compound & space group & theory & remark & result \\
\hline
Y6RuO12 & R-3 & GW (G0W0 from HSE06) & - & calculated smallest direct band-gap energy E$_g$,dir 1.72 eV; energy separation between the spin-up and spin-down valence band maxima 0.29 eV; abs(E$_{CBM}$↑ − E$_{CBM}$↓) 0.72 eV; QP renormalization factor Z$_{VBM}$ 0.74; renormalisation factor Z at the conduction-band minimum 0.74 \\
CaRb$_2$F$_4$ & I4/mmm, No. 139 & r2SCAN & - & calculated smallest direct band-gap energy E$_g$,dir 6.80 eV \\
PdCuF$_5$ & Immm, No. 71 & HSE06 & - & calculated smallest direct band-gap energy E$_g$,dir 1.75 eV \\
TlNa$_2$SbCl$_6$ & R3, No. 146 & r2SCAN+rVV10 & - & calculated smallest direct band-gap energy E$_g$,dir 3.64 eV; calculated band gap with SOC 3.19 eV \\
RbCs$_4$F$_6$ & R$\bar{3}$c, No. 167 & HSE06 & - & calculated smallest direct band-gap energy E$_g$,dir 0.33 eV \\
Bi$_2$MgEuBa & Cmc2$_1$, No. 36 & HSE06 & - & calculated smallest direct band-gap energy E$_g$,dir 0.53 eV \\
Er$_2$H$_2$I$_3$Cl & P3m1, No. 156 & HSE06 & 4f levels left out & calculated smallest direct band-gap energy E$_g$,dir 4.19 eV; calculated band gap with SOC 3.72 eV; calculated minimum direct band gap with spin-orbit coupling 3.86 eV \\
BeHgO$_2$ & I$\bar{4}$2d, No. 122 & HSE06 & - & calculated smallest direct band-gap energy E$_g$,dir 1.67 eV; calculated band gap with SOC 1.32 eV; calculated minimum direct band gap with spin-orbit coupling 1.63 eV \\
Na$_2$ZrSi$_4$O$_{11}$·2H$_2$O & P2$_1$/c, No. 14 & r2SCAN & - & calculated smallest direct band-gap energy E$_g$,dir 5.77 eV \\
AgCaSb & P$\bar{6}$2m, No. 189 & HSE06 & - & calculated smallest direct band-gap energy E$_g$,dir 0.09 eV; calculated band gap with SOC 0.00 eV \\
YAuSnS3 & Cmcm & HSE06 & - & calculated smallest direct band-gap energy E$_g$,dir 1.48 eV; calculated band gap with SOC 1.34 eV; calculated minimum direct band gap with spin-orbit coupling 1.44 eV \\
Co$_3$La$_2$SrO$_9$ & P$\bar{1}$, No. 2 & HSE06 & - & calculated smallest direct band-gap energy E$_g$,dir 1.52 eV \\